Computed values

the gas-phase protolysis InCp + PH3 → In(PH2) + CpH; PW6B95-D3(BJ)//ωB97X-D3(BJ) (remark: the same calculation in ωB97M-V missed its lab check on activation energies); enthalpy of the singlet transition state relative to the separated reactants at 298 K 128.6 kJ/mol
reaction H2O* + O* → 2 OH* on NiSi(010); non-spin-polarized r²SCAN+rVV10//rev-vdW-DF2 (remark: the same calculation in rev-vdW-DF2 missed its lab check; these minima needn't be the lowest); forward barrier height from the neighboring reactant-side minimum to the saddle point 0.117 eV; reverse activation energy relative to the adjacent product-side local minimum 0.980 eV
aqueous SiH2(NH2)-NHSiH3 + H2O reaction assisted by H3PO4 (Si–N cleavage, cluster model of hydrogen-rich nitride or polysilazane), 1 M etchant, 3 more waters treated explicitly, associative channel, distinct from the lowest-lying path found; ωB97M-V/C-PCM//B3LYP-D4 (remark: this method missed its lab check; rough, as a constrained structure stands in for a saddle; ωB97M-V's Si-N barriers are far below those from measured etch rates); Gibbs free energy of activation ΔG‡ at 25 °C for the greatest climb from the reactants or any previously reached minimum 31.1 kJ/mol
vacancy-compensated Lu-doped Pca2₁ HfO2, Lu on 6.25% of cation sites and vacancies on 1.56% of O sites, (111) film, +2% biaxial strain, Hf30Lu2O63 SQS cell, homogeneous polarization switching via Pbcm with O crossing the cation planes; HSE06 on r²SCAN+rVV10 geometries; calculated electronic band gap (at the transition state) 4.89 eV